Calculated properties

At the r2SCAN level, the (100) surface of rock-salt ScS [Fm-3m] shows a molecular H2 adsorption energy (DFT, r2SCAN) of -0.12 eV.

At the r2SCAN level, monoclinic Ca4HfGeO8 [P2_1/m] shows a density of 4.92 g cm⁻³ and a cohesive energy of 6.06 eV atom⁻¹.

At the r2SCAN+U+rVV10 level, rhombohedral Ni2TiRe2TeO14 [R3] shows a G of 34 GPa and a Young's modulus of 84 GPa.

At the r2SCAN level, ZrGaAl2 [P4/mmm] shows a Wulff-averaged surface energy of 0.91 J/m2, a proportion of the equilibrium particle surface occupied by the dominant facet type of 97 %, a flatness of the minimum-surface-energy crystal shape of 1.02, an elongation of the crystal's equilibrium form of 1, a degree of sphericity of the equilibrium crystal habit of 0.86 and an energy of formation for a particle 5 nanometres in size of -0.355 eV atom⁻¹.

According to r2SCAN, NaTiSi2O6 pyroxene [C2/c] (remark: the magnetic order is undecided) has a magnetic moment per atom of 0.10 μB/atom.

According to HSE06, monoclinic CaBiNiTaO6 [Pc] has a formation energy per atom of -2.27 eV atom⁻¹.

According to PBEsol, the (10-11) surface of Hf3TaWSi3N [P-31m] has a specific surface energy of 2.53 J/m2.

According to HSE06, Rb2Cr2O7 [C2/c] has a computed band-gap energy of 4.32 eV.

At the r2SCAN level, monoclinic La7O7(O2)4 [Cm] shows a cell volume per atom of 15.7 Å^3/atom.

According to r2SCAN, Ba2Zn(BO3)F3 [R3m] has a bulk modulus K of 68 GPa.

According to r2SCAN, Ba24Zr3RuO31S [P4mm] has a density of 5.55 g cm⁻³ and a cohesive energy of 5.56 eV atom⁻¹.

According to r2SCAN, tetragonal CeBiHf6Si8O32 [I-4] has a formation energy per atom of -3.23 eV atom⁻¹.

At the r2SCAN+rVV10 level, orthorhombic K2MgS2 [Ibam] shows a density of 2.04 g cm⁻³ and a cohesive energy of 3.49 eV atom⁻¹.

According to r2SCAN, cubic Ra2OsO6 [Fm-3m] has a Wulff-averaged surface energy of 0.31 J/m2, a proportion of the equilibrium particle surface occupied by the dominant facet type of 100 %, a flatness of the minimum-surface-energy crystal shape of 1, an elongation of the crystal's equilibrium form of 1, a degree of sphericity of the equilibrium crystal habit of 0.85 and an energy of formation for a particle 5 nanometres in size of -1.992 eV atom⁻¹.

According to r2SCAN+rVV10, monoclinic Li2In2GeSe6 [Cc] has a density of 4.62 g cm⁻³, an energy above the lowest-energy combination of other phases of 4 meV atom⁻¹ and a cohesive energy of 3.43 eV atom⁻¹. In experiments on it, the density is 4.642 g/cm³ (monoclinic, X-ray density).

At the r2SCAN+rVV10 level, the (010) surface of LiInSe2 [Pna21] shows an E_vac − E_VBM of 6.24 eV.